When Sr2Ag3Sn2 (C2/m) is calculated with DFT (r2SCAN), the width of the energy range where the principal components of Re ε differ in sign is 0.00 eV and the average interband dielectric loss factor ε″ over the 800–2500 nm band is 24.